monoclinic (P21/c) Hf0.5Zr0.5O2 with Ba on 3.12% of the cation sites and compensating vacancies on 1.56% of the O sites (clamped to the polar phase's (001) plane at +2% biaxial strain, in its own lowest orientation, one quasi-random Zr16Hf15BaO63 cell) was studied in r2SCAN+rVV10, where its ⟨Z*⟩ of Ba equals 2.89 e, its ⟨Z*⟩ of Hf equals 5.18 e, its ⟨Z*⟩ of Zr equals 5.24 e and its ⟨Z*⟩ of O equals -2.61 e.
Within r2SCAN+rVV10, barium-doped ZrO2 in the polar Pca2_1 phase, Ba on 9.38% of cation sites with compensating V_O on 4.69% of O sites (zero external stress, random alloy modelled by one Zr29Ba3O61 SQS) (remark: the polar phase is strongly distorted) is found to have a ⟨Z*⟩ of Ba of 2.88 e, a ⟨Z*⟩ of Zr of 5.31 e and a ⟨Z*⟩ of O of -2.66 e.
Within r2SCAN+rVV10, barium-doped ZrO2 in the polar Pca2_1 phase, Ba on 6.25% of cation sites with compensating V_O on 3.12% of O sites ((111)-oriented film at +2% biaxial strain, single Zr30Ba2O62 special quasirandom structure) (remark: the polar phase is strongly distorted) is found to have a ⟨Z*⟩ of Ba of 2.82 e, a ⟨Z*⟩ of Zr of 5.34 e and a ⟨Z*⟩ of O of -2.67 e.
Within r2SCAN+rVV10, Ba-doped, O-deficient tetragonal ZrO2 (P42/nmc) with Ba on 3.12% of cation sites and compensating vacancies on 1.56% of O sites (film constrained in plane to the (111) net of the polar phase, biaxially strained by +1%, own lowest-energy orientation, alloy modeled by one Zr31BaO63 SQS) (remark: the tetragonal cell is distorted, and is tetragonal only on average) is found to have a ⟨Z*⟩ of Ba of 2.78 e, a ⟨Z*⟩ of Zr of 5.39 e and a ⟨Z*⟩ of O of -2.70 e.
Ba-doped, O-deficient tetragonal Hf0.5Zr0.5O2 (P42/nmc) with Ba on 6.25% of cation sites and compensating vacancies on 3.12% of O sites (zero external stress, random alloy modelled by one Hf15Zr15Ba2O62 SQS) was studied in r2SCAN+rVV10 (remark: the tetragonal cell is distorted, and is tetragonal only on average), where its ⟨Z*⟩ of Ba equals 2.84 e, its ⟨Z*⟩ of Hf equals 5.23 e, its ⟨Z*⟩ of Zr equals 5.33 e and its ⟨Z*⟩ of O equals -2.65 e.
Within r2SCAN+rVV10, Ba-doped, O-deficient tetragonal HfO2 (P42/nmc) with Ba on 3.12% of cation sites and compensating vacancies on 1.56% of O sites (film constrained in plane to the (111) net of the polar phase, biaxially strained by +1%, own lowest-energy orientation, alloy modeled by one Hf31BaO63 SQS) (remark: the tetragonal cell is distorted, and is tetragonal only on average) is found to have a ⟨Z*⟩ of Ba of 2.78 e, a ⟨Z*⟩ of Hf of 5.23 e and a ⟨Z*⟩ of O of -2.62 e.
Within r2SCAN+rVV10, polar orthorhombic (Pca21) ZrO2 with Ba on 3.12% of the cation sites and compensating vacancies on 1.56% of the O sites (stress-free, one quasi-random Zr31BaO63 cell) is found to have a ⟨Z*⟩ of Ba of 2.86 e, a ⟨Z*⟩ of Zr of 5.35 e and a ⟨Z*⟩ of O of -2.68 e.